Simulation summary

Mn₄Fe₂Ga₃ (100) surface (C2/m, monoclinic); DFT (r2SCAN); E_surf: 1.7 J/m^2
Li₃MgGa₂ (101̄2) surface (P6₃/mmc, hexagonal); DFT (r2SCAN); E_surf: 0.7 J/m^2
TaNbCu₂Al₂ (001) surface (Amm2, orthorhombic); DFT (r2SCAN); E_surf: 2.3 J/m^2
Y₅CSe₄ (310) surface (I4/m, tetragonal); r2SCAN+rVV10; E_surf: 0.8 J/m^2